Calculated properties

B19 IrMo (Pmma), ε = -3% along [001], all other strain components zero
functional: r²SCAN+SOC
calculated band gap: 0.00 eV
experiment: unstrained IrMo (Pmma): band gap = 0 eV (a metal, no gap)

Bi₂CaO₄ (R3̄m), at the lattice parameters of SrBi₂O₄
functional: r²SCAN+rVV10
mean NN distance: 2.153 Å
average Ca-site bond length (6 nearest neighbors): 2.481 Å